Computed values

Compound; Symmetry; Theory; Result; measured
Ba₄F₄Ga₂MnS₆; #64; DFT (r2SCAN); "electron effective mass m_e* along the c direction 2.0 mₑ; effective mass of electrons along the crystallographic b axis 14 mₑ"; -
CoSb2O3Br2; P-1; r²SCAN+U+rVV10; "conduction-band effective mass at 5° from [11̄0] 0.78 mₑ; conduction-band effective mass at 21° from [110] 1.2 mₑ; effective mass of electrons at an angle of 6° to the normal of the ab plane 5.4 mₑ"; -
AlCr₃Mn₂S₈; #166; DFT (r2SCAN); "effective mass of conduction electrons within the a–b plane 1.4 mₑ; electron effective mass m_e* along the c direction 45 mₑ"; -
AgLiPa₂S₆; #146; DFT (r2SCAN); "effective mass of conduction electrons within the a–b plane 5.5 mₑ; electron effective mass m_e* along the c direction 5.5 mₑ"; -
indium(II) telluride; #194; r²SCAN+rVV10; "effective mass of conduction electrons within the a–b plane 0.30 mₑ; electron effective mass m_e* along the c direction 0.25 mₑ"; InTe (tetragonal, I4/mcm): electron mass 0.09 m_e
Sr2Sn; Pnma; DFT (r2SCAN); "effective mass of electrons along the crystallographic b axis 0.12 mₑ; electron effective mass along a 0.55 mₑ; electron effective mass m_e* along the c direction 0.62 mₑ"; -
LaMnO₆SnSr; #1; r²SCAN+U; "conduction-band effective mass at 15° from [110] 1.1 mₑ; electron mass 8° off the c-axis 1.6 mₑ; conduction-band effective mass at 12° from [11̄0] 1.7 mₑ"; -
strontium selenogallate; #97; r²SCAN+rVV10; "effective mass of conduction electrons within the a–b plane 0.37 mₑ; electron effective mass m_e* along the c direction 0.30 mₑ"; -
CsGa₃; #119; DFT (r2SCAN); "effective mass of conduction electrons within the a–b plane 0.18 mₑ; electron effective mass m_e* along the c direction 0.37 mₑ"; -
Br₆InNa₂Y; #146; r²SCAN+rVV10; "effective mass of conduction electrons within the a–b plane 2.4 mₑ; electron effective mass m_e* along the c direction 3.1 mₑ"; -
AuInLa₂Se₅; #36; r²SCAN+rVV10; "electron effective mass along a 0.24 mₑ; effective mass of electrons along the crystallographic b axis 0.34 mₑ; electron effective mass m_e* along the c direction 0.40 mₑ"; -
F₈GeNa₂Rb; #10; DFT (r2SCAN); "conduction-band effective mass at 4° from [101] 6.2 mₑ; conduction-band effective mass at 3° from [101̄] 45 mₑ"; -
CoCsF₆Pd; #74; r²SCAN+U; "electron effective mass m_e* along the c direction 5.0 mₑ; electron effective mass along a 11 mₑ; effective mass of electrons along the crystallographic b axis 12 mₑ"; -
FeNbRbS₃; #11; DFT (r2SCAN); "effective mass of electrons along the crystallographic b axis 0.39 mₑ; electron effective mass m_e* along the c direction 1.9 mₑ"; -
Tl₂Mn(SO₄)₂·6H₂O; #14; r²SCAN+U+rVV10; "m_e* (3° from [100]) 0.67 mₑ; effective mass of electrons at an angle of 3° to the normal of the ab plane 0.88 mₑ; effective mass of electrons along the crystallographic b axis 1.9 mₑ"; -
Cs₂EuH₄; #139; r²SCAN+rVV10; effective mass of conduction electrons within the a–b plane 0.47 mₑ; -
C₁₀H₈F₅O₄Re; #2; r²SCAN+rVV10; "m_e* at 16° from the (010) plane normal 12 mₑ; conduction-band effective mass at 14° from [101] 31 mₑ"; -
F₄MnSn; #15; r²SCAN+U; "effective mass of electrons at an angle of 4° to the normal of the (100) plane 0.47 mₑ; electron mass 4° off the c-axis 0.56 mₑ; effective mass of electrons along the crystallographic b axis 0.58 mₑ"; -
Cl₈In₂Mn₃; #12; r²SCAN+U+rVV10; "electron effective mass perpendicular to the ab plane 4.2 mₑ; effective mass of electrons along the crystallographic b axis 5.0 mₑ; electron effective mass along a 5.6 mₑ"; -
F₇KTl₂Zn₂; #139; DFT (r2SCAN); "effective mass of conduction electrons within the a–b plane 0.50 mₑ; electron effective mass m_e* along the c direction 31 mₑ"; -
HoINa₂O₆; #14; DFT (r2SCAN); "effective mass of electrons at an angle of 3° to the normal of the ab plane 0.66 mₑ; effective mass of electrons along the crystallographic b axis 0.70 mₑ; m_e* (3° from [100]) 0.77 mₑ"; -
La₂N₆SrTa₂; #139; DFT (r2SCAN); "effective mass of conduction electrons within the a–b plane 0.18 mₑ; electron effective mass m_e* along the c direction 45 mₑ"; -
Mn₈O₂₉Sr₁₆; #1; r²SCAN+U; "effective electron mass m*_e (∥ [111]) 0.86 mₑ; m_e* (17° from [100]) 22 mₑ"; -
In₄SSe₃; #31; r²SCAN+rVV10; "electron effective mass along a 0.32 mₑ; effective mass of electrons along the crystallographic b axis 0.54 mₑ; electron effective mass m_e* along the c direction 1.0 mₑ"; -